Computed values

Within PET-OMat-S (machine-learned potential), the (100) facet of Pd6ZnSi [I4/mmm] (4.0 Å thick film) is found to have a surface energy of 1.19 J/m².

Within r2SCAN+rVV10, the (11-20) facet of Zr2NiAsP [P63/mmc] (7.6 Å thick film) is found to have a surface energy of 2.11 J/m².

Within LDA, the (010) facet of Sc3TeSe [P21/m] (5.8 Å thick film) (remark: doubtful: it includes the strain energy of another functional's geometry) is found to have a surface energy of 1.31 J/m².

The (100) facet of SrMg2PtIn [I4mm] (8.7 Å thick film) was studied in r²SCAN, where its surface energy equals 0.84 J/m².